surface-fluorinated monoclinic ZrO2(-111) (F coverage: 18.0 atoms/nm²), reaction ZrCl* + F* + SiCl4(g) → ZrCl2* + SiFCl3(g) at a top Zr atom (originally bonded to 6 F; already out on the surface, 6.4 Å from its lattice site), restructured surface, 1.33 nm² supercell; RPBE//r2SCAN+rVV10 (remark: not checked against measurements; the surface has many rebuilt forms, and lower ones may exist; the surface is metastable, as it has a lower form); energy of reaction for ligand uptake: -0.13 eV
fluorinated β-Ga2O3(010) with 11.6×10¹⁴ F/cm², reaction Ga(dmae)2* + F* + Hdmae(g) → Ga(dmae)3* + HF(g) (dmae = 2-dimethylaminoethoxide) at a top Ga atom (originally bonded to 3 F and 2 O), 1.37 nm^2 surface supercell; r2SCAN+rVV10 (remark: not checked against measurements; a state may be metastable; crowded by its periodic images; the surface is metastable, as it has a lower form); energy of reaction for ligand uptake: -0.34 eV
clean amorphous Al2O3 surface, reaction AlCl3* + NH3(g) → AlCl3(NH3)* at a top Al atom (originally bonded to 3 O), 1.11 nm^2 surface supercell; HSE06-D3(BJ)//r2SCAN+rVV10 (remark: not checked against measurements; a state may be metastable; one patch of a glass that a learned potential made); energy of reaction for ligand uptake: -0.91 eV
fluorinated bixbyite In2O3(111), with 3.4 F per nm², reaction In(OiPr)* + F* + iPrOH(g) → In(OiPr)2* + HF(g) at a top In atom (originally bonded to 3 O and 3 F), 1.78 nm² cell; r2SCAN+rVV10 (remark: not checked against measurements); energy of reaction for ligand uptake: 0.00 eV
a-ZrF4, reaction ZrBr* + F* + SiBr4(g) → ZrBr2* + SiFBr3(g) at a top Zr atom (originally bonded to 6 F), 1.39 nm^2 surface supercell; r2SCAN+rVV10 (remark: not checked against measurements; one site of one small amorphous model); energy of reaction for ligand uptake: 0.12 eV
β-PbF2(111) surface, reaction Pb* + F* + H2(g) → PbH* + HF(g) at a top Pb atom (originally bonded to 7 F), 1.35 nm^2 surface supercell; r2SCAN+rVV10 (remark: not checked against measurements; may include a rearrangement of the surface); energy of reaction for ligand uptake: 1.69 eV
HfF4(100), reaction Hf(OiPr)2* + F* + iPrOH(g) → Hf(OiPr)3* + HF(g) at a top Hf atom (originally bonded to 6 F), 1.52 nm² cell; r2SCAN+rVV10 (remark: not checked against measurements; a state may be metastable); energy of reaction for ligand uptake: 0.72 eV
5-fold site of α-AlF3(01-12), reaction Al(acnac)2* + F* + Hacnac(g) → Al(acnac)3* + HF(g) (acnac = 4-iminopent-2-en-2-olate) at a top Al atom (originally bonded to 5 F), 1.92 nm^2 surface supercell; RPBE//r2SCAN+rVV10 (remark: not checked against measurements; a state may be metastable); energy of reaction for ligand uptake: 1.71 eV
GaF3(01-12), fivefold site, reaction Ga* + F* + CF3COOH(g) → Ga(CF3COO)* + HF(g) at a top Ga atom (originally bonded to 5 F), 2.01 nm^2 surface supercell; rev-vdW-DF2//r2SCAN+rVV10 (remark: not checked against measurements); energy of reaction for ligand uptake: -0.87 eV
CuCl(110), reaction Cu* + CH3CN(g) → Cu(CH3CN)* at a top Cu atom (originally bonded to 3 Cl), 1.60 nm² cell; HSE06-D3(BJ)//r2SCAN+rVV10 (remark: not checked against measurements; the whole slab distorted, so it may not be the real surface); energy of reaction for ligand uptake: -0.87 eV
clean (111) surface of bixbyite Y2O3, reaction Y(SCH3)* + CH3SH(g) → Y(SCH3)2* + H* (on O) at a top Y atom (originally bonded to 5 O), 1.94 nm^2 surface supercell; HSE06-D3(BJ)//r2SCAN+rVV10 (remark: not checked against measurements; a state may be metastable); energy of reaction for ligand uptake: -1.34 eV
NiCl2(10-14) plus one NiCl2 unit, reaction Ni* + en(g) → Ni(en)* (en = ethylenediamine) at the added Ni atom (originally bonded to 4 Cl), 1.44 nm^2 surface supercell; rev-vdW-DF2//r2SCAN+rVV10 (remark: not checked against measurements); energy of reaction for ligand uptake: -2.67 eV